Calculated properties

| crystal | space group | system | lab value | theory | remark | result |
|---|---|---|---|---|---|---|
| Ta2TiCo9 | P-3m1, trigonal | +3% biaxial strain in the (0001) plane | - | DFT (LDA) | - | density of states within about 0.4 eV of the Fermi level 1.374 states/eV per atom |
| Ti6Si2C | P-62m, hexagonal | - | - | MACE-MPA-0 (machine-learned potential) | - | elastic constant C44 108.5 GPa; Poisson's ratio (Hill average) 0.280; longitudinal speed of sound in a polycrystal 7.170 km/s; transverse speed of sound in a polycrystal 3.966 km/s; elastic Debye temperature 545.0 K |
| RbKAuP | P21/m, monoclinic | - | - | AK13 | - | hole mass (harmonic mean over directions) 2.564 m_e |
| In2Al3PAs4 | I-4m2, tetragonal | at 2 GPa | - | CAM-B3LYP | - | theoretical smallest direct gap 4.490 eV |
| Ti2SnPtSe8 | P2/m, monoclinic | - | - | r2SCAN+D3(BJ) | - | energy of formation -0.79 eV per atom |
| CsRbK2Au2Sb2 | Pm, monoclinic | -1.5% biaxial strain in the (001) plane | - | PBE0 | - | theoretical band gap 2.16 eV |
| BaNa2Mg | Fm-3m, cubic | on the lattice of BaCa2Mg | - | DFT-HSE06 | - | density of states within about 0.2 eV of the Fermi level 0.797 states/eV per atom; mean Fermi velocity 4.799 10⁵ m/s |
| In2Ga2BN5 | I-4m2 | - | - | WC | - | theoretical band gap 0.75 eV |
| Ta6C5 | C2/m, monoclinic | -2% biaxial strain in the (001) plane | - | BEEF-vdW | - | density of states within about 0.4 eV of the Fermi level 0.324 states/eV per atom; energy relative to the unstrained cell 15.96 meV/atom; mean in-plane stress, positive in tension -10.80 GPa |
| L12 NbIr3 | - | +3% uniaxial strain along [110], other dimensions held | - | DFT-HSE06 | - | lowest optical phonon at the zone centre (negative if imaginary) 111.8 cm⁻¹ |
| KNaMg2As2 | P4mm | - | - | PBEsol+D3 | - | theoretical band gap 1.00 eV |
| CaAlIn | I4/mmm, tetragonal | - | - | r2SCAN+SOC | - | volume 25.2 Å³ per atom |
| Ta2ZrWC2 | P3m1, trigonal | on the lattice of Ta2NbWC2 | - | DFT-PBEsol | - | resistivity at 300 K 48.8 μΩ cm |
| Ru2NiAl3 | P-3m1, trigonal | at 5 GPa | - | DFT-PBEsol | - | density of states within about 0.2 eV of the Fermi level 0.227 states/eV per atom |
| TaAu5 | C2/m, monoclinic | - | - | DFT-PBEsol | - | elastic Debye temperature 180.1 K |
| SrCaPtZn | F-43m, cubic | - | - | DFT-HSE06 | without LO-TO splitting | top optical phonon 175 cm⁻¹ |
| Hf2PtSi2 | Immm, orthorhombic | - | - | DFT-HSE06 | - | density of states within about 0.2 eV of the Fermi level 0.379 states/eV per atom; shear modulus (Hill average) 107.3 GPa; Young's modulus (Hill average) 269.8 GPa; Poisson's ratio (Hill average) 0.257; longitudinal speed of sound in a polycrystal 5.171 km/s; transverse speed of sound in a polycrystal 2.960 km/s |
| GaAl2Sb3 | I-4m2, tetragonal | at 0.5 GPa | - | DFT-HSE06 | - | theoretical band gap 1.42 eV |
| orthorhombic GeS | Pnma | - | - | r2SCAN+rVV10 | - | highest zone-centre vibration of the computed cell 337.9 cm⁻¹ |
| SrAu3Ag2 | P6/mmm, hexagonal | - | - | DFT-HSE06 | - | density of states within about 0.2 eV of the Fermi level 0.303 states/eV per atom |
| Nb2W3Al | R-3m, rhombohedral | - | - | PET-OMat-S (machine-learned potential) | - | volume 17.2 Å³ per atom |
| HRhS2 | Pmn21 | +1% biaxial strain in the (010) plane | - | HSE06+D3 | - | volume 15.9 Å³ per atom |
| Cd4SnSe2Te3 | R3m, rhombohedral | - | - | HISS | - | volume 26.4 Å³ per atom |
| KBa2TlI6 | R3 | - | - | DFT-PBEsol | - | energy of formation -1.64 eV per atom |
| Ti3WC2As2 | P3m1, trigonal | - | - | DFT-r2SCAN | doubtful | resistivity at 300 K 40.0 μΩ cm |
| Pd5Pt | P4/mmm, tetragonal | - | - | DFT-PBEsol | - | volume 14.6 Å³ per atom |
| TaNbRu6 | P4/mmm | - | - | BEEF-vdW | - | density of states within about 0.2 eV of the Fermi level 1.209 states/eV per atom |
| antiperovskite Sr3SnO | Pm-3m | +1.6% uniaxial strain along [001] | - | AM05 | without LO-TO splitting | top optical phonon 247 cm⁻¹ |
| PbSnSe2 | P4/mmm | - | - | DFT-PBEsol | - | volume 27.4 Å³ per atom |
| η-manganese(II) nitride | - | -2.4% uniaxial strain along [001] | - | MS-B86bl | - | theoretical band gap 0.00 eV |
| NbCr2C2 | R-3m, rhombohedral | -0.75% uniaxial strain along [1-100] | - | DFT-PBEsol | without LO-TO splitting | top optical phonon 633 cm⁻¹ |
| gallium phosphide | Pa-3, cubic | - | GaP (F-43m): smallest direct gap 2.76 eV (E0 transition) | DFT-HSE06 | - | theoretical smallest direct gap 0.874 eV |